- non-crystalline ZrO2-Ta2O5-Al2O3-SiO2 (19 mol% Ta2O5, 11.8 mol% Al2O3 and 6.5 mol% SiO2, balance ZrO2): r²SCAN+rVV10 (remark: a learned potential made the glass) mean Born effective charge of aluminum 3.09 e, mean Born effective charge of oxygen -2.35 e, mean Born effective charge of silicon 3.68 e, mean Born effective charge of tantalum 5.66 e, mean Born effective charge of zirconium 5.15 e
- non-crystalline HfO2-SiO2-SrO (35 mol% SiO2 and 8 mol% SrO, balance HfO2): r²SCAN+rVV10 (remark: a learned potential made the glass) optical relative permittivity ε_opt 3.44, static dielectric constant ε0 12.2
- non-crystalline SiO2-BaO-TiO2 (33 mol% BaO and 17 mol% TiO2, balance SiO2): r²SCAN (remark: a learned potential made the glass) static dielectric constant ε0 10.178
- non-crystalline Se39Sb24As21Ge16: r²SCAN+rVV10 (remark: a learned potential made the glass) dens. 4.998 g/cm^3, Young's modulus (Y) 24.000 GPa, CN_avg 2.853, mean bond distance 2.555 Å, E_form -0.069 eV per atom
- non-crystalline HfO2-ZrO2-Ta2O5 (41.4 mol% ZrO2 and 14.9 mol% Ta2O5, balance HfO2): r²SCAN (remark: a learned potential made the glass) static dielectric constant ε0 21.614
- amorphous Hf72W28 oxide: r²SCAN+rVV10 (remark: a learned potential made the glass; this method failed its lab check; its conductivities tend to be low) κAF(600 K) 0.798 W m-1 K-1
- amorphous Ta57Ti43 oxide: r²SCAN (remark: a learned potential made the glass) static dielectric constant ε0 23.537
- non-crystalline La2O3-HfO2-Al2O3 (30.1 mol% La2O3 and 20.3 mol% Al2O3, balance HfO2): r²SCAN+rVV10 (remark: a learned potential made the glass) Cahill–Pohl κ_min at room temperature 0.87 W m-1 K-1, high-temperature k_min from the Cahill model 0.97 W m-1 K-1, longitudinal acoustic (LA) sound velocity vLA 4.90 km s⁻¹, transverse acoustic velocity 2.57 km s⁻¹